Formula	Symmetry	System	Functional	Remark	Result
PbSr<sub>2</sub>	Pnma, No. 62	(001) slab, 20.2 Å thick layer	HSE06	-	electron affinity 2.51 eV
IrNi<sub>4</sub>Zn<sub>5</sub>	P4/mmm, No. 123	-	PET-OMat-S (machine-learned potential)	-	heat of formation -0.23 eV/atom
TaWReS$_{6}$	-	S-site Cl (Cl$_{S}$) (next to 1 Re and 2 W) in a sheet, 1 out of 30	r2SCAN	doubtful	electron affinity 4.55 eV
Al<sub>4</sub>Ir<sub>2</sub>RhTi	R-3m, No. 166	(11-20) slab, 10.7 Å thick layer	BEEF-vdW	not the ground state; doubtful: it includes the strain energy of another functional's geometry	surface energy σ 1.62 J/m^2
AlZr<sub>2</sub>	Cmcm, No. 63	-	r2SCAN	-	density of electronic states g(E) within roughly 0.4 eV on either side of the Fermi level 0.868 states/eV per atom; Hill shear modulus 58.82 GPa; Young's modulus (Voigt–Reuss–Hill average) 149.2 GPa; Poisson's ratio from the Hill-averaged bulk and shear moduli 0.269; polycrystalline P-wave velocity 5.742 km s⁻¹; v<sub>t</sub> (polycrystal) 3.230 km s⁻¹
ordered CdSe<sub>0.5</sub>Te<sub>0.5</sub>	Pmc2<sub>1</sub>, No. 26	(010) slab, 7.7 Å thick layer	LDA	doubtful: it includes the strain energy of another functional's geometry	surface energy σ 0.32 J/m^2
Cd<sub>3</sub>CuTi<sub>8</sub>	C2/m, No. 12	-	PET-MAD-S 1.6 (machine-learned potential)	doubtful: the cell and its end members may not have kept one structure	enthalpy of mixing ΔH<sub>mix</sub> from the I4/mmm end members Ti<sub>2</sub>Cu and Ti<sub>2</sub>Cd 47.44 meV/atom
CoO<sub>2</sub>Pd delafossite	-	Be<sub>Co</sub>, 1-in-7 replacement	r2SCAN+rVV10	-	density of electronic states g(E) within roughly 0.4 eV on either side of the Fermi level 0.232 states/eV per atom